{"compound": "rubidium copper trichloride (100) surface", "space_group": "No. 140", "system": "thickness t = 14.1 Å", "method": "r2SCAN", "remark": "doubtful: the k-mesh, or the interpolation on it, may be too coarse", "density of states within about 0.2 eV of the Fermi level [states/eV per atom]": 0.123}
{"compound": "Ag3In2Sn2", "space_group": "C2/m", "method": "rev-vdW-DF2", "density of states within about 0.2 eV of the Fermi level [states/eV per atom]": 0.332}
{"compound": "MgPtIn", "system": "(110) film, approx. thickness 11 Å, Pb instead of the outermost In", "method": "TM", "density of states within about 0.2 eV of the Fermi level [states/eV per atom]": 0.490}
{"compound": "Y2Pd2Al (101) surface", "space_group": "No. 127", "system": "thickness t = 11.7 Å", "method": "SCAN+rVV10", "density of states within about 0.2 eV of the Fermi level [states/eV per atom]": 0.625}
{"compound": "AuCu5Sn6 (11-20) surface", "space_group": "No. 162", "system": "thickness t = 3.6 Å", "method": "HISS", "remark": "doubtful", "density of states within about 0.2 eV of the Fermi level [states/eV per atom]": 0.348}
{"compound": "HfV2P", "space_group": "No. 63", "method": "BEEF-vdW", "density of states within about 0.2 eV of the Fermi level [states/eV per atom]": 0.498}
{"compound": "tetragonal Sr2CoOsO6", "method": "PBEsol+SOC", "density of states within about 0.2 eV of the Fermi level [states/eV per atom]": 0.799, "largest spin moment on one atom [μB]": 2.585, "largest orbital moment on one atom, in size [μB]": 0.223}
{"compound": "MoRhCo2", "space_group": "P3m1", "system": "(11-20) surface, 5.3 Å film", "method": "LDA", "density of states within about 0.2 eV of the Fermi level [states/eV per atom]": 1.406, "spin polarisation near the Fermi level [%]": -35.74, "largest spin moment on one atom [μB]": 1.880}
{"compound": "Hf5Zn", "space_group": "No. 65", "method": "r2SCAN", "density of states within about 0.2 eV of the Fermi level [states/eV per atom]": 0.872}
{"compound": "Sc3CF3", "space_group": "No. 148", "system": "sheet, 2 monolayers", "method": "HSE06+D3(BJ)", "density of states within about 0.2 eV of the Fermi level [states/eV per atom]": 0.317}
{"compound": "YIrGa (001) surface", "space_group": "No. 62", "system": "thickness t = 15.4 Å", "method": "r2SCAN", "density of states within about 0.2 eV of the Fermi level [states/eV per atom]": 0.629}
{"compound": "MgScCuZn (110) surface", "space_group": "No. 216", "system": "thickness t = 6.8 Å", "method": "PBEsol", "density of states within about 0.2 eV of the Fermi level [states/eV per atom]": 0.737}
{"compound": "YIr4Ga6 (001) surface", "space_group": "No. 121", "system": "thickness t = 13.8 Å", "method": "r2SCAN+SOC", "density of states within about 0.2 eV of the Fermi level [states/eV per atom]": 0.556}
{"compound": "PtTa2S2Se4", "space_group": "No. 12", "system": "sheet, 2 monolayers", "method": "r2SCAN-L", "density of states within about 0.2 eV of the Fermi level [states/eV per atom]": 0.149}
{"compound": "ordered Ta0.375Nb0.625 (110) surface", "space_group": "No. 123", "system": "thickness t = 6.9 Å", "method": "r2SCAN+D3(BJ)-ATM", "remark": "doubtful", "density of states within about 0.2 eV of the Fermi level [states/eV per atom]": 1.132}
{"compound": "CaMnFeGe2", "space_group": "No. 119", "method": "HSE06", "density of states within about 0.2 eV of the Fermi level [states/eV per atom]": 0.275, "spin polarisation near the Fermi level [%]": 22.12, "largest spin moment on one atom [μB]": 3.692}
{"compound": "PdZn5", "space_group": "No. 38", "method": "HSE06", "density of states within about 0.2 eV of the Fermi level [states/eV per atom]": 0.239}
{"compound": "SrAg3Ga (100) surface", "space_group": "No. 107", "system": "thickness t = 9.4 Å", "method": "MS-B86bl", "remark": "doubtful", "density of states within about 0.2 eV of the Fermi level [states/eV per atom]": 0.365}
{"compound": "BaFe2Se4", "space_group": "I4/m", "method": "PBEsol", "remark": "not the ground state; doubtful", "density of states within about 0.2 eV of the Fermi level [states/eV per atom]": 0.787}
{"compound": "Nb2W2Mo (110) surface", "space_group": "No. 42", "system": "thickness t = 9.1 Å", "method": "rev-vdW-DF2", "density of states within about 0.2 eV of the Fermi level [states/eV per atom]": 0.838}
{"compound": "Ti2Ta2Zn (100) surface", "space_group": "No. 69", "system": "thickness t = 6.9 Å", "method": "HSE06", "density of states within about 0.2 eV of the Fermi level [states/eV per atom]": 0.909}
{"compound": "YAg8", "space_group": "I4/mmm", "method": "r2SCAN-L", "density of states within about 0.2 eV of the Fermi level [states/eV per atom]": 0.422}
{"compound": "Ru2Ir3Zn", "space_group": "P4/mmm", "system": "(110) surface, 7.6 Å film", "method": "r2SCAN+SOC", "density of states within about 0.2 eV of the Fermi level [states/eV per atom]": 1.063}
{"compound": "W2RuPt (100) surface", "space_group": "No. 139", "system": "thickness t = 5.8 Å", "method": "r2SCAN+SOC", "density of states within about 0.2 eV of the Fermi level [states/eV per atom]": 0.940}
{"compound": "LaAlSi2 (11-20) surface", "space_group": "No. 164", "system": "thickness t = 4.2 Å", "method": "BEEF-vdW", "density of states within about 0.2 eV of the Fermi level [states/eV per atom]": 0.529}
{"compound": "PdNb2S6", "space_group": "No. 12", "system": "sheet, 2 monolayers", "method": "optB88-vdW", "density of states within about 0.2 eV of the Fermi level [states/eV per atom]": 0.166}
{"compound": "PtBiS (001) surface", "space_group": "No. 198", "system": "thickness t = 9.4 Å", "method": "r2SCAN+SOC", "density of states within about 0.2 eV of the Fermi level [states/eV per atom]": 0.341}
{"compound": "TiPt2Cu", "space_group": "No. 139", "method": "r2SCAN", "density of states within about 0.2 eV of the Fermi level [states/eV per atom]": 0.421, "mean Fermi velocity [10⁵ m/s]": 5.078}
{"compound": "Ta12Cr", "space_group": "R-3m", "system": "(10-11) surface, 9.2 Å film", "method": "PBEsol", "density of states within about 0.2 eV of the Fermi level [states/eV per atom]": 1.170}
{"compound": "ScZr2Co (100) surface", "space_group": "No. 62", "system": "thickness t = 6.2 Å", "method": "PBEsol", "density of states within about 0.2 eV of the Fermi level [states/eV per atom]": 1.444}
{"compound": "WCo2Ni (100) surface", "space_group": "No. 139", "system": "thickness t = 9.0 Å", "method": "PBEsol", "density of states within about 0.2 eV of the Fermi level [states/eV per atom]": 1.420}
{"compound": "Ca2Sn2AsP", "space_group": "P4mm", "system": "(110) surface, 8.9 Å film", "method": "r2SCAN", "density of states within about 0.2 eV of the Fermi level [states/eV per atom]": 0.177}